Within HSE06, O_i in β-silicon nitride (charge -1, spin 1/2, about Cs symmetry, nucleus: N with 3 Si at 1.72 to 1.79 Å, 2.18 Å from the atom with the most spin) (remark: this charge is never the stable one) is found to have a nitrogen-14 hyperfine interaction tensor eigenvalue closest to zero of -0.04 MHz, a nitrogen-14 hyperfine interaction tensor eigenvalue with the middle absolute value of 0.09 MHz, a largest-magnitude principal value of the ¹⁴N hyperfine tensor of 32.5 MHz and a core-polarization correction to the ¹⁴N Fermi-contact hyperfine coupling of -10.7 MHz.
Within HSE06, O on N's site next to a vacancy of Ga in wurtzite GaN [P63mc] (charge -1, spin 1/2, about C1 symmetry, nucleus: N with 4 Ga at 1.95 to 1.96 Å, 2.98 Å from the atom with the most spin) is found to have a nitrogen-14 hyperfine interaction tensor eigenvalue closest to zero of 2.18 MHz, a nitrogen-14 hyperfine interaction tensor eigenvalue with the middle absolute value of 2.19 MHz, a largest-magnitude principal value of the ¹⁴N hyperfine tensor of 8.52 MHz and a core-polarization correction to the ¹⁴N Fermi-contact hyperfine coupling of -2.00 MHz.
P_Al in wurtzite aluminum nitride [P6_3mc, no. 186] (charge -1, spin 1/2, about Cs symmetry, nucleus: N with 3 Al at 1.82 to 1.83 Å, 2.52 Å from the atom with the most spin) was studied in HSE06 (remark: this charge is never the stable one), where its nitrogen-14 hyperfine interaction tensor eigenvalue closest to zero equals 42.3 MHz, its nitrogen-14 hyperfine interaction tensor eigenvalue with the middle absolute value equals 42.4 MHz, its largest-magnitude principal value of the ¹⁴N hyperfine tensor equals 66.0 MHz and its core-polarization correction to the ¹⁴N Fermi-contact hyperfine coupling equals -7.21 MHz.
V_N in sinoite (disilicon dinitride oxide) (charge 0, spin 1/2, about C1 symmetry, nucleus: N with 3 Si at 1.71 to 1.72 Å, 4.67 Å from the atom with the most spin) was studied in HSE06 (remark: a lower, rearranged state exists; the state is in doubt), where its nitrogen-14 hyperfine interaction tensor eigenvalue closest to zero equals 10.2 MHz, its nitrogen-14 hyperfine interaction tensor eigenvalue with the middle absolute value equals 10.4 MHz, its largest-magnitude principal value of the ¹⁴N hyperfine tensor equals 18.5 MHz and its core-polarization correction to the ¹⁴N Fermi-contact hyperfine coupling equals -2.43 MHz.
Within HSE06, V_Mg-N_O in rock-salt magnesia (charge -2, spin 1/2, about C4v symmetry, nucleus: N with 5 Mg at 2.09 to 2.10 Å, part of the defect and with the most spin) is found to have a nitrogen-14 hyperfine interaction tensor eigenvalue closest to zero of -16.1 MHz, a nitrogen-14 hyperfine interaction tensor eigenvalue with the middle absolute value of -16.1 MHz, a largest-magnitude principal value of the ¹⁴N hyperfine tensor of 96.1 MHz and a core-polarization correction to the ¹⁴N Fermi-contact hyperfine coupling of -36.5 MHz.
C_B in h-boron nitride (at the measured lattice, charge 0, spin 1/2, about C3v symmetry, nucleus: N with 1 C at 1.41 Å and 2 B at 1.45 Å, 1.41 Å from the atom with the most spin, mean of 3 alike) was studied in HSE06, where its nitrogen-14 hyperfine interaction tensor eigenvalue closest to zero equals -1.72 MHz, its nitrogen-14 hyperfine interaction tensor eigenvalue with the middle absolute value equals -6.58 MHz, its largest-magnitude principal value of the ¹⁴N hyperfine tensor equals -6.69 MHz and its core-polarization correction to the ¹⁴N Fermi-contact hyperfine coupling equals -0.36 MHz.
Within HSE06, N_O-C_O in m-hafnia (charge 0, spin 1/2, on the O site with 4 Hf at a mean 2.20 Å and the O site with 3 Hf at a mean 2.08 Å, about C1 symmetry, nucleus: N with 1 C at 1.46 Å and 4 Hf at 2.09 to 2.55 Å, part of the defect, 1.46 Å from the atom with the most spin) (remark: this charge is never the stable one) is found to have a nitrogen-14 hyperfine interaction tensor eigenvalue closest to zero of -4.54 MHz, a nitrogen-14 hyperfine interaction tensor eigenvalue with the middle absolute value of -4.63 MHz, a largest-magnitude principal value of the ¹⁴N hyperfine tensor of 18.5 MHz and a core-polarization correction to the ¹⁴N Fermi-contact hyperfine coupling of -7.17 MHz.
N_O-Ga_Si in alpha-quartz silicon dioxide [P3_221, no. 154] (charge 0, spin 1, about C1 symmetry, nucleus: N with 1 Si at 1.77 Å and 1 Ga at 2.00 Å, part of the defect and with the most spin) was studied in HSE06, where its nitrogen-14 hyperfine interaction tensor eigenvalue closest to zero equals -19.8 MHz, its nitrogen-14 hyperfine interaction tensor eigenvalue with the middle absolute value equals 45.7 MHz, its largest-magnitude principal value of the ¹⁴N hyperfine tensor equals 47.3 MHz and its core-polarization correction to the ¹⁴N Fermi-contact hyperfine coupling equals -43.7 MHz.
Au on Si's site next to N on Si's site in diamond cubic Si [Fd-3m] (charge +1, spin 1/2, about C1 symmetry, nucleus: N with 3 Si at 1.85 to 1.86 Å, part of the defect, 4.39 Å from the atom with the most spin) was studied in HSE06, where its nitrogen-14 hyperfine interaction tensor eigenvalue closest to zero equals -0.22 MHz, its nitrogen-14 hyperfine interaction tensor eigenvalue with the middle absolute value equals -0.46 MHz, its largest-magnitude principal value of the ¹⁴N hyperfine tensor equals 0.67 MHz and its core-polarization correction to the ¹⁴N Fermi-contact hyperfine coupling equals -0.19 MHz.
Within HSE06, N_O-F_O in monoclinic gallium(III) oxide (charge +1, spin 1/2, on the O site with 3 Ga at a mean 1.91 Å and the O site with 3 Ga at a mean 1.87 Å, about C1 symmetry, nucleus: N with 3 Ga at 1.89 to 1.93 Å, part of the defect and with the most spin) is found to have a nitrogen-14 hyperfine interaction tensor eigenvalue closest to zero of -7.40 MHz, a nitrogen-14 hyperfine interaction tensor eigenvalue with the middle absolute value of -7.59 MHz, a largest-magnitude principal value of the ¹⁴N hyperfine tensor of 117 MHz and a core-polarization correction to the ¹⁴N Fermi-contact hyperfine coupling of -42.2 MHz.
Within HSE06, N_i-C_i in 4H-silicon carbide [P6_3mc, no. 186] (4H polytype, charge 0, spin 1/2, about C1 symmetry, nucleus: N with 1 C at 1.43 Å and 2 Si at 1.65 to 1.72 Å, part of the defect, 2.22 Å from the atom with the most spin) (remark: this charge is never the stable one) is found to have a nitrogen-14 hyperfine interaction tensor eigenvalue closest to zero of 0.04 MHz, a nitrogen-14 hyperfine interaction tensor eigenvalue with the middle absolute value of 0.52 MHz, a largest-magnitude principal value of the ¹⁴N hyperfine tensor of -0.59 MHz and a core-polarization correction to the ¹⁴N Fermi-contact hyperfine coupling of -0.27 MHz.